Simulation summary

When F₆HfSn (Fm3̄m) is calculated with DSH, the calculated electronic band gap is 8.17 eV.